Computed values

compound, space group, theory, remark, Cd-site bond distance averaged over the first neighbor shell [Å]
Ba2Cd2O2SeTe, P3m1, r2SCAN, doubtful: two programs disagree under PBEsol, 2.127
SnCd3STe3, Pm, PBEsol, -, 2.889